Ge2SSe (Pmn21) by DFT (LDA) => lowest zone-centre optic mode frequency (negative when imaginary) 44.97 cm^-1
Pt₂ZnAg (P4/mmm) by DFT-PBEsol => lowest zone-centre optic mode frequency (negative when imaginary) 95.64 cm^-1
MgCdTe₂ (P3m1) by DFT-PBEsol => lowest zone-centre optic mode frequency (negative when imaginary) 30.90 cm^-1
Hf₂Cr₃N₅ (I4/mmm) by PET-OMat-S (machine-learned potential) (remark: not the ground state) => lowest zone-centre optic mode frequency (negative when imaginary) -186.4 cm^-1